MgSe<sub>2</sub> (Pnnm) (in the unit cell of MgTe<sub>2</sub>) was studied in HSE06 hybrid DFT, where its theoretical lowest direct bandgap equals 1.700 eV.